DFT results

- N penetration into Ru(10$\bar{1}$0), N coverage 4.3 nm⁻² (3 per cell), least strongly bound atom, lowest-energy subsurface site at depth ≤ 2.15 Å → lowest-energy site at depth 2.15–4.3 Å, others stay on the surface: rev-vdW-DF2 (remark: not checked against measurements) overall barrier (without zero-point energy) 2.19 eV, zero-point correction to the barrier 0 eV, rate prefactor (300 °C) 5.6e+12 s⁻¹